Computed values

[r2SCAN+rVV10] bare Mo(110), band of the C-H stretch of CH3 bonded to Mo and Si (the highest in wavenumber of 3 such; 2 modes per cell) at the reacting site after the step SiHMe3 → SiMe3* + H*, 1.1 nm² cell (remark: not checked against measurements; the product may have lower forms): out-of-plane IR intensity per cell = 6.0 km/mol
[rev-vdW-DF2] α-quartz SiO2(0001) with 9.7 geminal silanols per nm², band of the O-H stretch of hydrogen-bonded OH bonded to Si (3 modes per cell) at the reacting site after the step O-H* + HfCl4 → O-HfCl3* + HCl, 1.4 nm² cell (remark: not checked against measurements; the product may have lower forms): out-of-plane IR intensity per cell = 20 km/mol
[PBEsol] clean Si(111)-2×2 with adatoms, band of the bend of SiH bonded to three Si (2 modes per cell) at the reacting site after the step SiH2Cl2(g) → SiHCl2* + H* (at an adatom and the nearest rest atom (bare Si and bare Si)), A_cell = 1.5 nm² (remark: not checked against measurements; the product may have lower forms; rough, from few k-points): IR band intensity per simulation cell (sum over both field directions parallel to the surface) = 570 km/mol
[PBEsol] bare GaN(10-10), band of the umbrella of CH3 bonded to N (mixed with the antisymmetric deformation of CH3 bonded to N; 7 modes per cell) at the reacting site after the step Hf(NMe2)4 → Hf(NMe2)3* + NMe2*, 1.0 nm² cell (remark: not checked against measurements; the product may have lower forms): out-of-plane IR intensity per cell = 1.6 km/mol
[r2SCAN+rVV10] aminated monoclinic HfO2(001), with 3.8 bridging NH2 and 3.8 bridging OH per nm², band of the bend of OH bonded to two Hf and Mo (the lower in wavenumber of 2 such; 2 modes per cell) at the reacting site after the step N-H* + MoO2Cl2 → N-MoO2Cl* + HCl, 1.1 nm² cell (remark: not checked against measurements; the product may have lower forms; less sure, as it couples to atoms that were held): out-of-plane IR intensity per cell = 22 km/mol
[PBEsol] β-Si3N4(0001) with 6.0 NH2 and 6.0 NH per nm², band of the N-N stretch of NH2 bonded to N (one mode per cell) at the reacting site after the step N-MoF5* + N2H4 → N-MoF4(NHNH2)* + HF (earlier: MoF6 binds at N-H and loses F as HF; one surface proton had also moved), 1.5 nm² cell (remark: not checked against measurements; the product may have lower forms): out-of-plane IR intensity per cell = 15 km/mol
[rev-vdW-DF2] clean hexagonal La2O3(0001), band of the symmetric C-H stretch of CH3 bonded to N (one mode per cell) at the reacting site after the step SiMe3(NMe2) → SiMe3* + NMe2*, A_cell = 1.2 nm² (remark: not checked against measurements; the product may have lower forms): out-of-plane IR intensity per cell = 19 km/mol
[PBEsol] W(110) with no preadsorbed species, band of the bend of CH bonded to two C and two W (mixed with the bend of CH bonded to two C and W; C-C stretch of CH bonded to two C and W; the 2nd highest in wavenumber of 5 such; one mode per cell) at the reacting site after the step RuCp2 → Ru(C5H5)* + C5H5*, A_cell = 1.1 nm² (remark: not checked against measurements; the product may have lower forms): out-of-plane IR intensity per cell = 0.3 km/mol
[PBEsol] bare Rh(111), band of the Mo-Cl stretch of Cl bonded to Mo (one mode per cell) at the reacting site before the step MoO2Cl* → MoO2* + Cl* (earlier: MoO2Cl2 dissociates at its bond to Cl), 1.0 nm² cell (remark: not checked against measurements): out-of-plane IR intensity per cell = 37 km/mol
[PBEsol] amorphous InGaZnO4 with 6.9 OH per nm², band of the Hf-O stretch of O bonded to Hf and two Zn (mixed with the symmetric Zn-O stretch of O bonded to Hf and two Zn; one mode per cell) at the reacting site before the step O-HfCl3* + H2O → O-HfCl2(OH)* + HCl (earlier: HfCl4 binds at O-H and loses Cl as HCl), 1.2 nm² cell (remark: not checked against measurements; one small patch, and a learned potential made the glass; other bonds also changed, which the equation doesn't show; rough, from few k-points): IR band intensity per simulation cell (sum over both field directions parallel to the surface) = 66 km/mol
[r2SCAN+rVV10] clean (2 × 1) Ge(001) surface, band of the Si-H stretch of SiH3 bonded to Si (the higher in wavenumber of 2 such; one mode per cell) at the reacting site after the step Si2H6(g) → Si2H5* + H* (at neighbouring atoms of two dimers in one row (bare Ge and bare Ge)), A_cell = 2.6 nm² (remark: not checked against measurements; the product may have lower forms): out-of-plane IR intensity per cell = 1.0 km/mol
[r2SCAN+rVV10] OH-terminated α-Al2O3(0001) with 15.3 bridging OH nm⁻², band of the antisymmetric deformation of CH3 bonded to Si (4 modes per cell) at the reacting site after the step O-H* + O-SiMe2(NMe2)* → (O)2SiMe2* + HNMe2 (earlier: SiMe2(NMe2)2 binds at O-H and loses NMe2 as HNMe2), A_cell = 1.4 nm² (remark: not checked against measurements; the product may have lower forms): out-of-plane IR intensity per cell = 2.6 km/mol